DFT results

molybdenum(II) chloride (C2/m, monoclinic) by r2SCAN+U+rVV10 -> formation enthalpy -1.0 eV/atom; vs expt.: MoCl2 (Cmce): formation enthalpy = -289 kJ/mol
Fe3Co8Ga (Immm) by DFT (PBE) -> formation enthalpy 0.0 eV/atom
molybdenum disulfide (R3m, rhombohedral) by DFT (PBE) -> crystal density 4.07 g/cm³, ΔE vs. competing phases -292 meV atom⁻¹, cohesive energy per atom 5.04 eV/atom; vs expt.: MoS2 (P63/mmc): cohesive energy = 5.18 eV per atom; MoS2 (molybdenite, P63/mmc): density = 4.9982 g/cm³ (299 K, X-ray diffraction)
YNb4N5 (R-3m) by r2SCAN meta-GGA -> mean atomic volume 11 Å3/atom
Ra2BiO4 (I4/mmm, tetragonal) by r2SCAN meta-GGA -> mean atomic volume 19 Å3/atom
Y2VReN6 (R3, rhombohedral) by r2SCAN meta-GGA -> mean atomic volume 12 Å3/atom
NbPdP8 (P-31c) by DFT (PBEsol) -> total magnetic moment per atom 0.0 μB per atom
K2Zn3As3 (P-62m) by r2SCAN+rVV10 -> calculated band-gap energy 0.0 eV
CdTlSb (Pnma, orthorhombic) by r2SCAN+rVV10 -> crystal density 8.46 g/cm³, ΔE vs. competing phases -17 meV atom⁻¹, cohesive energy per atom 2.27 eV/atom, DOS at E_F 0.01 per eV per atom
orthorhombic perovskite NdVO3 by r2SCAN+U (remark: 4f moments left out) -> total magnetic moment per atom 0.0 μB per atom
jimboite (manganese orthoborate), transition: Néel by r2SCAN+U fit to orders -> Curie-Weiss temperature from energy mapping -106 K; vs expt.: Curie-Weiss temperature = -185 K (kotoite, polycrystal, magnetic susceptibility)
TiRe2Al (Fm-3m, cubic) by r2SCAN meta-GGA -> crystal density 12.76 g/cm³, cohesive energy per atom 6.05 eV/atom, DOS at E_F 1.18 per eV per atom